Calculations on a complex of a vacant N site and a P-for-Si substitution in beta-trisilicon tetranitride (space group P63/m) (charge 0, on the N site with 3 Si at 1.73 to 1.74 Å, atom: N with 1 P at 1.72 Å and 2 Si at 1.74 to 1.76 Å, 1.7 Å from the defect) with r²SCAN (remark: the vacancy's electrons may be shared out unevenly) yield a Bader charge of N (ground state) of -2.23 e and a change in the Bader charge of N (from the perfect crystal) of 0.08 e.